Hg1 I1 In1 Te1 [#156] (under biaxial strain of -1.6% in the (0001) plane) was studied in r2SCAN+D3(BJ), where its mean electron mass equals 0.15 m_e.
Br1 C1 I1 N1 P1 Sr2 [#6] was studied in HLE17 (remark: doubtful), where its mean electron mass equals 2.05 m_e.
Cd1 In4 P4 S1 [#160] (under biaxial strain of -1% in the (0001) plane) was studied in DFT-PBEsol, where its mean electron mass equals 0.06 m_e.
CuBSSe [Cc] was studied in TASK, where its mean electron mass equals 0.41 m_e.
As1 I1 O1 [#2] was studied in DFT (LDA), where its mean electron mass equals 0.44 m_e.
Within DFT-r2SCAN, ordered Ga0.4Sc0.6N [#12] (under biaxial strain of +3% in the (010) plane) (remark: doubtful) is found to have a mean electron mass of 0.50 m_e.
calcium sodium selenide (CaNa2Se2) [#164] was studied in DFT-r2SCAN, where its mean electron mass equals 0.25 m_e.
Within DFT-r2SCAN, BaNiF6 [R-3m] (+4.5% biaxial strain in the (0001) plane) (remark: doubtful) is found to have a mean electron mass of 2.39 m_e.